Computed values

We ran RPBE+D3(BJ) on a 2D slab of tetradymite-type Sb2SeTe2 (space group R-3m, no. 166) (thickness of 3 layers) (remark: doubtful) and found that its harmonic mean of the directional hole effective masses is 0.455 m_e.

When the (100) facet of Ca2CuO2Cl2 (CCOC) (space group I4/mmm, no. 139) (film thickness 7.6 Å) is calculated with DFT-LDA, the mean NN distance is 2.236 Å, the z_max − z_min of the slab's atomic positions is 6.512 Å and the minimum nearest-neighbour distance is 1.879 Å.